Computed values

When an O atom (bonded to 3 In at 2.09 to 2.15 Å) in a-In–Ga–Zn–O with cation ratio In:Ga:Zn = 3:1:1 (defect-free quenched configuration #5) is calculated with HSE06 on r²SCAN geometries (remark: such values missed their lab check; a learned potential made the glass), the ¹⁷O quadrupole coupling C_Q (eQV_zz/h) is 4.95 MHz.
When an O atom (bonded to 1 In and 3 Zn; 3.41 Å from the defect) at interstitial H (charge -1; as H on metal; nearest metals Zn at 1.6 Å, Zn at 1.7 Å, In at 3.0 Å, Zn at 3.0 Å and In at 3.1 Å) in amorphous oxide of In and Zn in the atomic ratio 1:3 is calculated with HSE06 on r²SCAN geometries (remark: such values missed their lab check; a learned potential made the glass; the structure isn't a minimum in HSE06; usually not the lowest form at this charge), the ¹⁷O quadrupole coupling C_Q (eQV_zz/h) is 2.16 MHz.
When an O atom (bonded to 3 In and 1 Zn; 3.24 Å from the defect) at interstitial H (charge -1; as a hydroxyl; nearest metals Zn at 2.5 Å, In at 2.6 Å, In at 2.6 Å, Zn at 2.7 Å and In at 2.9 Å) in amorphous oxide of In and Zn in the atomic ratio 2:1 is calculated with r2SCAN meta-GGA (remark: such values missed their lab check; a learned potential made the glass; it may ionize in a larger cell; metals trap two of the electrons, and in HSE06 such forms are almost never as stable as charge +1; includes a lasting rearrangement of the glass), the ¹⁷O quadrupole coupling C_Q (eQV_zz/h) is 1.83 MHz and the η_Q is 0.34.
When an O atom (bonded to 1 In and 2 Ga; 2.34 Å from the defect) at an O vacancy holding one H (charge -1; as H on metal; the missing O was bonded to 3 Ga; nearest metals Ga at 1.6 Å, In at 2.2 Å, Ga at 2.3 Å, Ga at 2.9 Å and Ga at 3.4 Å) in amorphous oxide of In and Ga in the atomic ratio 1:2 is calculated with r2SCAN meta-GGA (remark: such values missed their lab check; a learned potential made the glass; metals trap two of the electrons, and in HSE06 such forms are almost never as stable as charge +1), the ¹⁷O quadrupole coupling C_Q (eQV_zz/h) is 5.06 MHz and the η_Q is 0.41.
We ran r2SCAN meta-GGA on an O atom (neighbours Ga at 1.88 Å (which has 4 O), Zn at 2.09 Å (4 O), In at 2.21 Å (5 O), Ga at 2.23 Å (5 O); 2.1 Å from the defect) at an O vacancy (charge +2; the missing O was bonded to 1 In and 2 Ga; nearest metals In at 2.0 Å, Ga at 2.3 Å, Ga at 2.5 Å, Ga at 3.5 Å and Ga at 3.7 Å) in a-In–Ga–Zn–O with cation ratio In:Ga:Zn = 2:3:1 (remark: such values missed their lab check; a learned potential made the glass; includes a lasting rearrangement of the glass) and found that its ¹⁷O quadrupole coupling C_Q (eQV_zz/h) is 2.20 MHz and its η_Q is 0.28.
When an O atom (bonded to 1 Ga and 2 Zn; 3.38 Å from the defect) at interstitial H (charge -1; as a hydroxyl; nearest metals Zn at 2.2 Å, Zn at 2.4 Å, Ga at 2.5 Å, Ga at 3.0 Å and Ga at 3.0 Å) in amorphous Ga-Zn oxide (Ga:Zn = 1:1) is calculated with r2SCAN meta-GGA (remark: such values missed their lab check; a learned potential made the glass; metals trap two of the electrons; includes a lasting rearrangement of the glass), the ¹⁷O quadrupole coupling C_Q (eQV_zz/h) is 4.94 MHz and the η_Q is 0.56.
When an O atom (bonded to 1 In, 1 Ga and 1 Zn at 1.84 to 2.11 Å) in a-In–Ga–Zn–O with cation ratio In:Ga:Zn = 5:1:3 (defect-free quenched configuration #5) is calculated with r2SCAN meta-GGA (remark: such values missed their lab check; a learned potential made the glass), the ¹⁷O quadrupole coupling C_Q (eQV_zz/h) is 5.45 MHz and the η_Q is 0.31.
We ran r2SCAN meta-GGA on an O atom (bonded to 3 Ga at 1.84 to 1.89 Å) (the highest in coupling of 3 such) in amorphous oxide of In and Ga in the atomic ratio 1:5 (defect-free quenched configuration #6) (remark: such values missed their lab check; a learned potential made the glass) and found that its ¹⁷O quadrupole coupling C_Q (eQV_zz/h) is 5.98 MHz and its η_Q is 0.16.
We ran LAK on r²SCAN geometries on an O atom (bonded to 2 In and 1 Zn; 2.74 Å from the defect) at interstitial H (charge +1; as a hydroxyl; nearest metals In at 2.5 Å, In at 2.5 Å, In at 2.6 Å, In at 2.7 Å and In at 3.5 Å) in amorphous oxide of In and Zn in the atomic ratio 1:2 (remark: such values missed their lab check; a learned potential made the glass; includes a lasting rearrangement of the glass; the sign means little, as η is near 1) and found that its ¹⁷O quadrupole coupling C_Q (eQV_zz/h) is -3.46 MHz.
When an O atom (bonded to 3 In; 3.58 Å from the defect) at an O vacancy holding two H (charge 0; as two H on metals; the missing O was bonded to 3 In; nearest metals In at 2.2 Å, In at 2.3 Å, In at 2.4 Å, In at 3.2 Å and In at 3.2 Å) in In2O3 in the amorphous phase is calculated with HSE06 on r²SCAN geometries (remark: such values missed their lab check; a learned potential made the glass), the ¹⁷O quadrupole coupling C_Q (eQV_zz/h) is 5.01 MHz.
When an O atom (bonded to 2 In and 1 Ga; 2.85 Å from the defect) at an O vacancy (charge +2; the missing O was bonded to 2 In and 1 Ga; nearest metals Ga at 2.0 Å, In at 2.3 Å, In at 2.5 Å, Ga at 2.7 Å and In at 3.0 Å) in amorphous oxide of In and Ga in the atomic ratio 2:1 is calculated with HSE06 on r²SCAN geometries (remark: such values missed their lab check; a learned potential made the glass), the ¹⁷O quadrupole coupling C_Q (eQV_zz/h) is 5.29 MHz.
When an O atom (bonded to 1 Ga and 2 Zn; 2.95 Å from the defect) at an O vacancy (charge 0; the missing O was bonded to 1 Ga and 2 Zn; nearest metals Zn at 1.6 Å, Zn at 1.6 Å, Ga at 1.6 Å, Zn at 3.3 Å and Zn at 3.4 Å) in amorphous oxide of Ga and Zn in the atomic ratio 1:2 is calculated with LAK on r²SCAN geometries (remark: such values missed their lab check; a learned potential made the glass; the sign means little, as η is near 1), the ¹⁷O quadrupole coupling C_Q (eQV_zz/h) is -4.01 MHz.
We ran r2SCAN meta-GGA on an O atom (bonded to 3 Ga and 1 Zn; to 3 Ga without the defect; 2.14 Å from the defect) at an O vacancy (charge +2; the missing O was bonded to 2 Ga and 1 Zn; nearest metals Ga at 1.9 Å, Ga at 2.2 Å, Zn at 2.5 Å, Ga at 3.4 Å and Ga at 3.5 Å) in amorphous oxide of Ga and Zn in the atomic ratio 2:1 (remark: such values missed their lab check; a learned potential made the glass) and found that its ¹⁷O quadrupole coupling C_Q (eQV_zz/h) is 2.40 MHz and its η_Q is 0.68.
We ran HSE06 on r²SCAN geometries on an O atom (bonded to 2 In and 1 Zn; 3.00 Å from the defect) at interstitial H (charge -1; as H on metal; nearest metals In at 1.8 Å, In at 2.7 Å, Zn at 2.9 Å, In at 2.9 Å and Zn at 3.5 Å) in amorphous oxide of In and Zn in the atomic ratio 1:1 (remark: such values missed their lab check; a learned potential made the glass; the structure isn't a minimum in HSE06; usually not the lowest form at this charge) and found that its ¹⁷O quadrupole coupling C_Q (eQV_zz/h) is -5.50 MHz.
We ran HSE06 on r²SCAN geometries on an O atom (bonded to 1 In and 3 Zn; 3.28 Å from the defect) at an O vacancy (charge 0; the missing O was bonded to 1 In, 1 Ga and 1 Zn; nearest metals Ga at 1.7 Å, Zn at 1.8 Å, Zn at 2.6 Å, In at 2.9 Å and Ga at 3.7 Å) in a-In–Ga–Zn–O with cation ratio In:Ga:Zn = 2:1:2 (remark: such values missed their lab check; a learned potential made the glass) and found that its ¹⁷O quadrupole coupling C_Q (eQV_zz/h) is -3.00 MHz.
We ran HSE06 on r²SCAN geometries on an O atom (bonded to 1 In and 2 Ga; 2.49 Å from the defect) at an O vacancy holding two H (charge 0; as two H on metals; the missing O was bonded to 1 In, 1 Ga and 1 Zn; nearest metals Ga at 1.8 Å, Zn at 1.9 Å, In at 2.2 Å, Ga at 3.2 Å and Ga at 3.5 Å) in a-In–Ga–Zn–O with cation ratio In:Ga:Zn = 3:2:1 (remark: such values missed their lab check; a learned potential made the glass) and found that its ¹⁷O quadrupole coupling C_Q (eQV_zz/h) is 6.07 MHz.
We ran LAK on r²SCAN geometries on an O atom (bonded to 1 In and 2 Ga; 3.34 Å from the defect) at interstitial H (charge -1; as a hydroxyl; nearest metals Zn at 2.4 Å, Ga at 2.4 Å, Ga at 2.4 Å, Ga at 2.5 Å and Ga at 2.7 Å) in a-In–Ga–Zn–O with cation ratio In:Ga:Zn = 1:4:1 (remark: such values missed their lab check; a learned potential made the glass; metals trap two of the electrons, and in HSE06 such forms are almost never as stable as charge +1; includes a lasting rearrangement of the glass) and found that its ¹⁷O quadrupole coupling C_Q (eQV_zz/h) is 5.11 MHz.
We ran LAK on r²SCAN geometries on an O atom (bonded to 4 Zn; 3.33 Å from the defect) at an O vacancy holding one H (charge -1; as H on metal; the missing O was bonded to 4 Zn; nearest metals Zn at 1.6 Å, Zn at 1.8 Å, Zn at 1.8 Å, Zn at 2.5 Å and Zn at 3.4 Å) in amorphous oxide of Ga and Zn in the atomic ratio 1:5 (remark: such values missed their lab check; a learned potential made the glass; metals trap two of the electrons, and in HSE06 such forms are almost never as stable as charge +1) and found that its ¹⁷O quadrupole coupling C_Q (eQV_zz/h) is 1.74 MHz.
We ran HSE06 on r²SCAN geometries on an O atom (bonded to 3 Zn at 1.86 to 1.89 Å) in amorphous In-Ga-Zn oxide (In:Ga:Zn = 1:3:6) (defect-free, quenched sample 7) (remark: such values missed their lab check; a learned potential made the glass) and found that its ¹⁷O quadrupole coupling C_Q (eQV_zz/h) is 4.54 MHz.
We ran LAK on r²SCAN geometries on an O atom (bonded to 4 In; to 3 In without the defect; 3.34 Å from the defect) at an O vacancy (charge +2; the missing O was bonded to 3 In and 1 Zn; nearest metals Zn at 2.1 Å, In at 2.4 Å, In at 2.5 Å, In at 2.6 Å and In at 3.1 Å) in amorphous oxide of In and Zn in the atomic ratio 5:1 (remark: such values missed their lab check; a learned potential made the glass) and found that its ¹⁷O quadrupole coupling C_Q (eQV_zz/h) is 1.68 MHz.
We ran r2SCAN meta-GGA on an O atom (bonded to 2 In and 1 Ga; 2.80 Å from the defect) at an O vacancy holding one H (charge -1; as H on metal; the missing O was bonded to 2 In and 2 Ga; nearest metals Ga at 1.8 Å, In at 2.3 Å, In at 2.6 Å, Ga at 3.4 Å and Ga at 3.5 Å) in amorphous oxide of In and Ga in the atomic ratio 3:1 (remark: such values missed their lab check; a learned potential made the glass; the structure isn't a minimum in HSE06; it may ionize in a larger cell; metals trap two of the electrons, and in HSE06 such forms are almost never as stable as charge +1; includes a lasting rearrangement of the glass) and found that its ¹⁷O quadrupole coupling C_Q (eQV_zz/h) is 5.08 MHz and its η_Q is 0.03.
When an O atom (bonded to 3 Ga; 3.67 Å from the defect) at an O vacancy holding one H (charge -1; as H on metal; the missing O was bonded to 3 Ga; nearest metals Ga at 1.5 Å, Ga at 1.8 Å, Ga at 2.2 Å, Ga at 3.3 Å and Ga at 3.4 Å) in Ga2O3 in the amorphous phase is calculated with r2SCAN meta-GGA (remark: such values missed their lab check; a learned potential made the glass; metals trap two of the electrons), the ¹⁷O quadrupole coupling C_Q (eQV_zz/h) is -5.62 MHz and the η_Q is 0.77.
When an O atom (bonded to 2 Ga and 2 Zn; 3.50 Å from the defect) at interstitial H (charge -1; as a hydroxyl; nearest metals Zn at 2.3 Å, Zn at 2.5 Å, Zn at 2.5 Å, Zn at 2.6 Å and Ga at 2.9 Å) in a-In–Ga–Zn–O with cation ratio In:Ga:Zn = 1:1:4 is calculated with LAK on r²SCAN geometries (remark: such values missed their lab check; a learned potential made the glass; it may ionize in a larger cell; metals trap two of the electrons, and in HSE06 such forms are almost never as stable as charge +1; includes a lasting rearrangement of the glass), the ¹⁷O quadrupole coupling C_Q (eQV_zz/h) is -2.75 MHz.
When an O atom (bonded to 1 In and 2 Ga at 1.84 to 2.41 Å) in a-In–Ga–Zn–O with cation ratio In:Ga:Zn = 1:2:1 (defect-free quenched configuration #5) is calculated with r2SCAN meta-GGA (remark: such values missed their lab check; a learned potential made the glass), the ¹⁷O quadrupole coupling C_Q (eQV_zz/h) is 5.45 MHz and the η_Q is 0.85.
We ran LAK on r²SCAN geometries on an O atom (bonded to 1 In and 2 Ga; 3.36 Å from the defect) at interstitial H (charge +1; as a hydroxyl; nearest metals Ga at 2.5 Å, In at 2.6 Å, In at 2.9 Å, Ga at 3.1 Å and Ga at 3.2 Å) in amorphous In-Ga oxide (In:Ga = 1:1) (remark: such values missed their lab check; a learned potential made the glass) and found that its ¹⁷O quadrupole coupling C_Q (eQV_zz/h) is 4.09 MHz.
We ran r2SCAN meta-GGA on an O atom (bonded to 3 Ga and 1 Zn; 3.38 Å from the defect) at an O vacancy (charge +2; the missing O was bonded to 2 Ga and 1 Zn; nearest metals Ga at 1.8 Å, Zn at 2.4 Å, Ga at 2.5 Å, Ga at 3.2 Å and Ga at 3.5 Å) in amorphous oxide of Ga and Zn in the atomic ratio 5:1 (remark: such values missed their lab check; a learned potential made the glass) and found that its ¹⁷O quadrupole coupling C_Q (eQV_zz/h) is -3.15 MHz and its η_Q is 0.65.
When an O atom (bonded to 3 In; 3.62 Å from the defect) at an O vacancy holding one H (charge -1; as H on metal; the missing O was bonded to 3 In and 1 Zn; nearest metals In at 1.7 Å, Zn at 1.7 Å, In at 2.1 Å, In at 2.5 Å and Ga at 3.6 Å) in amorphous InGaZnO4 is calculated with HSE06 on r²SCAN geometries (remark: such values missed their lab check; a learned potential made the glass; it may ionize in a larger cell; metals trap two of the electrons, and in HSE06 such forms are almost never as stable as charge +1), the ¹⁷O quadrupole coupling C_Q (eQV_zz/h) is 5.24 MHz.
When an O atom (bonded to 1 In, 1 Ga and 2 Zn; 3.51 Å from the defect) at interstitial H (charge +1; as a hydroxyl; nearest metals Zn at 2.3 Å, Zn at 2.4 Å, Ga at 2.8 Å, Zn at 3.1 Å and Ga at 3.2 Å) in amorphous In-Ga-Zn oxide (In:Ga:Zn = 1:1:2) is calculated with HSE06 on r²SCAN geometries (remark: such values missed their lab check; a learned potential made the glass), the ¹⁷O quadrupole coupling C_Q (eQV_zz/h) is 4.16 MHz.
When an O atom (bonded to 4 Zn at 1.91 to 2.09 Å) in amorphous In-Zn oxide (In:Zn = 1:5) (defect-free, quenched sample 3) is calculated with HSE06 on r²SCAN geometries (remark: such values missed their lab check; a learned potential made the glass), the ¹⁷O quadrupole coupling C_Q (eQV_zz/h) is 2.76 MHz.
When an O atom (bonded to 3 In and 1 Ga; to 2 In and 1 Ga without the defect; 2.49 Å from the defect) at an O vacancy holding one H (charge -1; as H on metal; the missing O was bonded to 3 In and 1 Ga; nearest metals In at 2.0 Å, Ga at 2.1 Å, In at 2.2 Å, In at 2.2 Å and Zn at 3.3 Å) in a-In–Ga–Zn–O with cation ratio In:Ga:Zn = 3:1:2 is calculated with LAK on r²SCAN geometries (remark: such values missed their lab check; a learned potential made the glass; it may ionize in a larger cell; metals trap two of the electrons, and in HSE06 such forms are almost never as stable as charge +1; the sign means little, as η is near 1), the ¹⁷O quadrupole coupling C_Q (eQV_zz/h) is -2.49 MHz.
When an O atom (bonded to 1 Ga and 3 Zn; 2.76 Å from the defect) at interstitial H (charge -1; as a hydroxyl; nearest metals Zn at 2.4 Å, Ga at 2.4 Å, In at 2.7 Å, Zn at 2.8 Å and Zn at 2.8 Å) in a-In–Ga–Zn–O with cation ratio In:Ga:Zn = 1:3:2 is calculated with LAK on r²SCAN geometries (remark: such values missed their lab check; a learned potential made the glass; metals trap two of the electrons, and in HSE06 such forms are almost never as stable as charge +1), the ¹⁷O quadrupole coupling C_Q (eQV_zz/h) is -1.98 MHz.
When an O atom (bonded to 3 In at 2.07 to 2.25 Å) in a-In–Ga–Zn–O with cation ratio In:Ga:Zn = 4:1:1 (defect-free quenched configuration #6) is calculated with r2SCAN meta-GGA (remark: such values missed their lab check; a learned potential made the glass; the sign means little, as η is near 1), the ¹⁷O quadrupole coupling C_Q (eQV_zz/h) is 3.03 MHz and the η_Q is 0.91.